First-principles data

Within r2SCAN+rVV10, the band of the umbrella of CH3 bonded to Si (3 modes per cell) at the reacting site after the step Ge-H* + SiMe3(NMe2) → Ge-SiMe3* + HNMe2 on H-terminated Ge(100)-(2×1) (one H per dimer atom) (lateral cell size 1.3 nm²) (remark: the product may have lower forms) is found to have a harmonic wavenumber (intensity-weighted mean) of 1257 cm-1 and a harmonic wavenumber with D in place of H of 995 cm-1.

The zirconium-hydrogen pair (Zr_Si–Hᵢ) in low quartz (SiO₂) (charge -1, C1 symmetry, local vibrational mode: the 3rd highest of 4, in a phonon gap) was studied in PBEsol at r2SCAN's lattice (remark: its lab check passed, but had no case like this), where its harmonic wavenumber (72-site cell, one k-point) equals 951 cm-1.

Within ωB97X-D3(BJ), gaseous BH3⁺ (doublet, cation of: borane) is found to have a harmonic wavenumber (mode 1 of 6 in ascending order) of 580 cm-1, a harmonic wavenumber (mode 2 of 6 in ascending order) of 866 cm-1, a harmonic wavenumber (mode 3 of 6 in ascending order) of 1047 cm-1, a harmonic wavenumber (mode 4 of 6 in ascending order) of 1860 cm-1, a harmonic wavenumber (mode 5 of 6 in ascending order) of 2230 cm-1 and a harmonic wavenumber (mode 6 of 6 in ascending order) of 2877 cm-1.

Within RPBE at r2SCAN's lattice, the boron-iron pair (B_Si–Feᵢ) in Si (charge 0, C3v symmetry, local vibrational mode: the 2nd highest of 2 found about its light atoms, 2-fold degenerate) (remark: further local modes may be missing) is found to have a harmonic wavenumber (64-site cell, one k-point) of 551 cm-1.

gaseous Ge(SH)⁻ (triplet, anion of: (sulfanyl)germanium) was studied in ωB97X-D3(BJ), where its harmonic wavenumber (mode 1 of 3 in ascending order) equals 302 cm-1, its harmonic wavenumber (mode 2 of 3 in ascending order) equals 568 cm-1 and its harmonic wavenumber (mode 3 of 3 in ascending order) equals 2726 cm-1.

A hydrogen interstitial defect (Hᵢ) in Si₂N₂O in Cmc2₁ (charge +1, C1 symmetry, local vibrational mode: the only one, mainly a stretch of N-H) was studied in HSE06 at r2SCAN's lattice, where its harmonic wavenumber equals 3313 cm-1.

The hafnium-nitrogen pair (Hf_Al–Nᵢ) in AlN (charge -2, Cs symmetry, local vibrational mode: the 2nd highest of 3, mostly of atoms other than the defect's N) was studied in DFT (r2SCAN), where its harmonic wavenumber equals 1041 cm-1, its harmonic wavenumber (72-site cell, one k-point) equals 1030 cm-1, its harmonic wavenumber (¹⁵N in place of ¹⁴N at the defect's N) equals 1038 cm-1 and its harmonic wavenumber (¹⁵N in place of ¹⁴N at an N 2.31 Å from the defect's N) equals 1014 cm-1.

Within DFT (PBEsol), the band of the antisymmetric Mo-Cl stretch of Cl bonded to Mo (mixed with the skeletal bend at Mo bonded to four Cl and N; one mode per cell) at the reacting site before the step N-MoCl4* + NH3 → N-MoCl3(NH2)* + HCl (earlier: MoCl5 binds at N-H and loses Cl as HCl; one surface proton had also moved) on β-Si₃N₄(0001) surface terminated with 6.0 NH₂ and 6.0 NH per nm² (lateral cell size 1.5 nm²) (remark: such values missed their lab check in r2SCAN+rVV10; less sure, as it couples to atoms that were held) is found to have a harmonic wavenumber of 381 cm-1.

Within rev-vdW-DF2, the band of the C-H stretch of CH3 bonded to Ru and Si (the 3rd highest in wavenumber of 3 such; one mode per cell) at the reacting site before the step Cl* + SiMe3* → SiMe3Cl (earlier: SiMe3Cl dissociates at its bond to Cl) on Ru(0001) (clean) (lateral cell size 1.0 nm²) (remark: such values missed their lab check in r2SCAN+rVV10) is found to have a harmonic wavenumber of 2512 cm-1.

gaseous InF2Cl (name: chlorodifluoroindium) was studied in ωB97X-D3(BJ), where its harmonic wavenumber (mode 1 of 6 in ascending order) equals 100 cm-1, its harmonic wavenumber (mode 2 of 6 in ascending order) equals 132 cm-1, its harmonic wavenumber (mode 3 of 6 in ascending order) equals 134 cm-1, its harmonic wavenumber (mode 4 of 6 in ascending order) equals 404 cm-1, its harmonic wavenumber (mode 5 of 6 in ascending order) equals 621 cm-1 and its harmonic wavenumber (mode 6 of 6 in ascending order) equals 631 cm-1.

Within RPBE at r2SCAN's lattice, a silicon atom occupying an yttrium lattice site (Si_Y) in bixbyite Y₂O₃ (charge -1, C1 symmetry, local vibrational mode: the 2nd highest of 3, mainly a stretch of O-Si) (remark: its lab check passed, but had no case like this) is found to have a harmonic wavenumber of 734 cm-1.

gaseous GeHF2⁺ (singlet, cation of: difluorogermyl radical) was studied in ωB97X-D3(BJ), where its harmonic wavenumber (mode 1 of 6 in ascending order) equals 244 cm-1, its harmonic wavenumber (mode 2 of 6 in ascending order) equals 511 cm-1, its harmonic wavenumber (mode 3 of 6 in ascending order) equals 638 cm-1, its harmonic wavenumber (mode 4 of 6 in ascending order) equals 832 cm-1, its harmonic wavenumber (mode 5 of 6 in ascending order) equals 875 cm-1 and its harmonic wavenumber (mode 6 of 6 in ascending order) equals 2282 cm-1.

Within DFT (PBEsol), the band of the Si-H stretch of SiH bonded to three C (5 modes per cell) at the reacting site before the step Si-H* + MoO2Cl2 → Si-MoO2Cl* + HCl on hydrogen-terminated Si-face 4H-SiC(0001) surface (one H on each surface Si) (lateral cell size 1.0 nm²) is found to have a harmonic wavenumber (intensity-weighted mean) of 2120 cm-1.

Within hybrid DFT (HSE06), a hydrogen interstitial defect (Hᵢ) in 2H-WS₂ in P6₃/mmc (2H polytype, at the measured lattice, charge -1, Cs symmetry, local vibrational mode: the highest of 4, mainly a stretch of S-H) (remark: rough, as the stretch pulls hard on its neighbours) is found to have a harmonic wavenumber of 1691 cm-1.

The calcium-nitrogen pair (Ca_Hf–N_O) in m-HfO₂ (charge +2, at a 3-fold site of O, C1 symmetry, local vibrational mode: the 2nd highest of 2, an asymmetric O-N-O stretch) was studied in RPBE at r2SCAN's lattice (remark: its lab check passed, but had no case like this), where its harmonic wavenumber equals 852 cm-1.

The band of the bend of OH bonded to two Al (mixed with the bend of OH bonded to two Al and Hf; the 2nd highest in wavenumber of 4 such; 2 modes per cell) at the reacting site after the step O-H* + O-HfCl3* → (O)2HfCl2* + HCl (earlier: HfCl4 binds at O-H and loses Cl as HCl) on hydroxylated α-Al₂O₃(0001) (15.3 bridging OH/nm²) (lateral cell size 1.4 nm²) was studied in DFT (PBEsol) (remark: such values missed their lab check in r2SCAN+rVV10; the product may have lower forms), where its harmonic wavenumber (intensity-weighted mean) equals 908 cm-1.

A nitrogen-on-gallium antisite defect (N_Ga) in GaN (charge 0, C3v symmetry, local vibrational mode: the 2nd highest of 4 found about its light atoms, degenerate, in a phonon gap) was studied in DFT (r2SCAN) (remark: its lab check passed, but had no case like this; the structure may be metastable in r2SCAN; further local modes may be missing; may depend on the cell's size and k-points), where its harmonic wavenumber equals 444 cm-1 and its harmonic wavenumber (¹⁵N in place of ¹⁴N at the defect's N) equals 439 cm-1.

gaseous SnFI2⁻ (singlet, anion of: fluorodiiodotin) was studied in ωB97X-D3(BJ), where its harmonic wavenumber (mode 1 of 6 in ascending order) equals 50 cm-1, its harmonic wavenumber (mode 2 of 6 in ascending order) equals 112 cm-1, its harmonic wavenumber (mode 3 of 6 in ascending order) equals 120 cm-1, its harmonic wavenumber (mode 4 of 6 in ascending order) equals 174 cm-1, its harmonic wavenumber (mode 5 of 6 in ascending order) equals 183 cm-1 and its harmonic wavenumber (mode 6 of 6 in ascending order) equals 518 cm-1.

Within HSE06 at r2SCAN's lattice, interstitial O in bixbyite In2O3 in Ia-3 (charge +2, C1 symmetry, local vibrational mode: the highest of 2) (remark: its lab check passed, but had no case like this) is found to have a harmonic wavenumber of 1005 cm-1.

Within ωB97X-D3(BJ), gaseous AlF2Cl⁺ (doublet, cation of: chlorodifluoroaluminium) is found to have a harmonic wavenumber (mode 1 of 6 in ascending order) of 88 cm-1, a harmonic wavenumber (mode 2 of 6 in ascending order) of 184 cm-1, a harmonic wavenumber (mode 3 of 6 in ascending order) of 212 cm-1, a harmonic wavenumber (mode 4 of 6 in ascending order) of 363 cm-1, a harmonic wavenumber (mode 5 of 6 in ascending order) of 773 cm-1 and a harmonic wavenumber (mode 6 of 6 in ascending order) of 1096 cm-1.

gaseous RhHCl2⁺ (quartet, rearranged, cation of: dichlorohydridorhodium) was studied in ωB97X-D3(BJ), where its harmonic wavenumber (mode 1 of 6 in ascending order) equals 28 cm-1, its harmonic wavenumber (mode 2 of 6 in ascending order) equals 93 cm-1, its harmonic wavenumber (mode 3 of 6 in ascending order) equals 231 cm-1, its harmonic wavenumber (mode 4 of 6 in ascending order) equals 447 cm-1, its harmonic wavenumber (mode 5 of 6 in ascending order) equals 552 cm-1 and its harmonic wavenumber (mode 6 of 6 in ascending order) equals 2907 cm-1.

Interstitial H in HfZrO4 in Pc (polar orthorhombic phase, Hf and Zr in alternate (001) planes, charge -1, C1 symmetry, local vibrational mode: the 3rd highest of 3) was studied in HSE06 at r2SCAN's lattice, where its harmonic wavenumber (96-site cell, one k-point) equals 1114 cm-1.

Within HSE06 at r2SCAN's lattice, the silicon-vacancy pair (Si_Ga–Vac_Zn) in InGaZnO₄ in P2/m (Ga and Zn ordered in rows, charge -1, C1 symmetry, local vibrational mode: the 3rd highest of 4, mainly a stretch of O-Si) (remark: its lab check passed, but had no case like this) is found to have a harmonic wavenumber of 819 cm-1.